Calculated properties

r²SCAN+SOC run on La₄Ge₂As in I-42d, tetragonal, Sb(As), 1 out of 4 finished: electronic density of states near the Fermi level (within about 0.4 eV) = 0.713 states/eV per atom